Q: What does PBE give for the (11-20) surface of YTaC2 [R-3m] (4.9 Å film) (remark: doubtful: it includes the strain energy of another functional's geometry)?
A: The E_surf is 2.68 J m-2.

Task: estimate the r2SCAN result for the (100) surface of PtNiAl2 [I4/mmm] (6.2 Å film).
Answer: E_surf 1.49 J m-2

Task: estimate the LDA result for the FeB-type TiSi (010) surface [Pnma, #62] (d_slab = 5.4 Å) (remark: doubtful: it includes the strain energy of another functional's geometry).
Answer: E_surf 2.29 J m-2

Q: What does optB86b-vdW give for the ZrNiSi2 (100) surface [Pmn21, #31] (d_slab = 3.8 Å) (remark: doubtful: it includes the strain energy of another functional's geometry)?
A: The E_surf is 1.71 J m-2.

Q: What does MACE-MPA-0 (machine-learned potential) give for the (001) surface of moganite (SiO2) [C2/c] (10.3 Å film)?
A: The E_surf is 1.95 J m-2.
As measured, SiO2 (amorphous) has a mean surface energy of 0.27 J/m² (surface enthalpy).

Q: What does PBEsol give for the (001) surface of Sc2TaNbO8 [Immm] (3.4 Å film)?
A: The E_surf is 0.97 J m-2.

Q: What does LDA give for the ZrCuSiAs (100) surface [P4/nmm, #129] (d_slab = 5.5 Å) (remark: doubtful: it includes the strain energy of another functional's geometry)?
A: The E_surf is 2.16 J m-2.

Q: What does MS2 give for the C54-TiSi2 (001) surface (d_slab = 8.5 Å) (remark: doubtful: it includes the strain energy of another functional's geometry)?
A: The E_surf is 2.15 J m-2.

Q: What does PBE give for the Hf4AgIn (100) surface [C2/m, #12] (d_slab = 17.5 Å)?
A: The E_surf is 2.64 J m-2.

Q: What does LDA give for the zircon-type ZrSiO4 (110) surface (d_slab = 4.6 Å)?
A: The E_surf is 1.54 J m-2.

Task: estimate the r2SCAN result for the HfTiCSi (100) surface [Pmn21, #31] (d_slab = 9.1 Å) (remark: doubtful: it includes the strain energy of another functional's geometry).
Answer: E_surf 2.07 J m-2

Task: estimate the PBEsol result for the Pd (110) surface (d_slab = 7.0 Å) (remark: doubtful: it includes the strain energy of another functional's geometry).
Answer: E_surf 1.95 J m-2
Experimentally, Pd (fcc, Fm-3m) has a mean surface energy of 2.1 J/m².

Q: What does PBEsol give for the (110) surface of Ta2N [I41/amd] (6.2 Å film)?
A: The E_surf is 3.27 J m-2.

Task: estimate the SevenNet-l3i5 (machine-learned potential) result for the (111) surface of L12 Ag3Au [Pm-3m] (4.7 Å film).
Answer: E_surf 0.76 J m-2

Task: estimate the PET-OMAD-S (machine-learned potential) result for the InScO3 (001) surface [C2/m, #12] (d_slab = 6.6 Å).
Answer: E_surf 0.76 J m-2

Task: estimate the PBE+rVV10L result for the HfTiN (100) surface [Pmn21, #31] (d_slab = 7.9 Å) (remark: doubtful: it includes the strain energy of another functional's geometry).
Answer: E_surf 2.68 J m-2

Task: estimate the PBE result for the (111) surface of L12 PdCu3 [Pm-3m] (6.4 Å film).
Answer: E_surf 1.32 J m-2

Task: estimate the PBE result for the orthorhombic PtSi (001) surface (d_slab = 5.9 Å) (remark: doubtful: it includes the strain energy of another functional's geometry).
Answer: E_surf 1.42 J m-2

Task: estimate the r2SCAN result for the (110) surface of MnCo [Pm-3m] (9.9 Å film) (remark: doubtful: it includes the strain energy of another functional's geometry).
Answer: E_surf 2.70 J m-2

Task: estimate the PBE result for the Zn2SeS (11-20) surface [P3m1, #156] (d_slab = 7.8 Å) (remark: doubtful: it includes the strain energy of another functional's geometry).
Answer: E_surf 0.37 J m-2

Task: estimate the PBEsol result for the CdHgSTe (11-20) surface [R3m, #160] (d_slab = 4.4 Å).
Answer: E_surf 0.16 J m-2

Task: estimate the PBE result for the CoCuAl2 (110) surface [Cmme, #67] (d_slab = 8.5 Å).
Answer: E_surf 1.52 J m-2

Task: estimate the r2SCAN result for the Hf2TiCN2 (010) surface [Imm2, #44] (d_slab = 6.8 Å) (remark: doubtful: it includes the strain energy of another functional's geometry).
Answer: E_surf 1.68 J m-2

Q: What does LDA give for the CdHgSSe (11-20) surface [R3m, #160] (d_slab = 4.2 Å)?
A: The E_surf is 0.33 J m-2.